tetragonal TiMo$_3$ intermetallic [P4/mmm] / PET-OMat-S (machine-learned potential) / ΔH$_f$ -0.10 eV atom⁻¹